r2SCAN with HSE06 band edges gives Al at the Mg position in Bi6MgO8(SO4)2 (space group C2) a number of unpaired electrons (q = +1) of 0.00, a number of unpaired electrons (q = 0) of 1 and a number of unpaired electrons (q = -1) of 0.00.
r2SCAN with HSE06 band edges predicts that a Be interstitial in RbZnBe3F9 (space group P-6c2) (remark: further charges may be stable) has a number of unpaired electrons (q = +2) of 0.00, a number of unpaired electrons (q = +1) of 1 and a number of unpaired electrons (q = 0) of 0.00.